K3WN3 (Cmcm) | r2SCAN | occupation n_3p per K atom 6.0 | occupied K 3p band center relative to the valence band maximum -13.80 eV | occupation n_5d per W atom 3.6 | occupied W 5d band center relative to the valence band maximum -3.16 eV | occupation n_2p per N atom 4.3 | occupied N 2p band center relative to the valence band maximum -1.77 eV
Y2ZnIn (P4/mmm) | r2SCAN | elastic modulus c11 93.9 GPa | elastic modulus c12 47.4 GPa | elastic modulus c13 51.3 GPa | elastic modulus c33 92.8 GPa | elastic modulus c44 56.7 GPa | elastic modulus c66 53.6 GPa
LaAu6Al3 (P1) | r2SCAN | elastic modulus c45 -3.9 GPa | elastic modulus c46 -4.1 GPa | elastic modulus c56 9.7 GPa
Mg9Sn5 (R-3) | r2SCAN | elastic modulus c11 106 GPa | elastic modulus c12 28.8 GPa | elastic modulus c13 14.9 GPa | elastic modulus c33 97.5 GPa | elastic modulus c44 21.4 GPa | elastic modulus c14 0.1 GPa